Simulation summary

luzonite Ga3AlAs4 (P-43m), interstitial Ni, an ordered alloy by DD-RSH-CAM (remark: this charge state isn't settled) => nearest-neighbour Ni–As distance, charge state +2 2.49 Å, nearest-neighbour Ni–As distance, charge state +1 2.38 Å